- h-BN [P63/mmc], (N_B–O_N) defect complex, at the measured lattice, charge 0, spin 1/2, about Cs symmetry, nucleus: B with 3 N at 1.46 to 1.48 Å, 2.49 Å from the atom with the most spin, mean of 2 alike: PBEsol on HSE06 geometries isotropic hyperfine parameter a for ¹¹B 12.0 MHz, b(¹¹B) (A∥ = a + 2b) 3.26 MHz, C_Q(¹¹B) 3.10 MHz, net unpaired spin inside the atomic Voronoi polyhedron 0.047 electrons